(001) face of silicon (2×1 structure, rest of the surface covered with H), band of the bend of GeH bonded to Ge and two Si (the higher in wavenumber of 2 such; one mode per cell) at the reacting site after the step H2O(g) → OH* + H* (at the two atoms of one dimer (bare Ge and bare Ge)), 2.4 nm² cell by rev-vdW-DF2 (remark: the product may have lower forms) → harmonic wavenumber 542 cm-1
α-cristobalite SiO₂(101) surface with 4.9 NH₂/nm², band of the scissor of NH2 bonded to Si (the lower in wavenumber of 2 such; 4 modes per cell), 1.6 nm² cell by r2SCAN+rVV10 (remark: such values missed their lab check in r2SCAN+rVV10; one of several forms of this termination) → harmonic wavenumber (intensity-weighted mean) 1560 cm-1, harmonic wavenumber with D in place of H 1170 cm-1